First-principles data

Formula  System  Functional  d_min(O-Ru) [Å]  QTAIM (Bader) atomic charge of the O solute [e]  Voronoi cell volume of the O solute [Å³]
interstitial O at the (8 -9 1 12)/(3 2 -5 -18) asymmetric grain boundary (64°) of hcp Ru  number 151 of 159 candidate sites, most stable first, ranked by a machine-learned force field, solute areal density 0.8 nm⁻²  r²SCAN  1.98  -1.06  8.8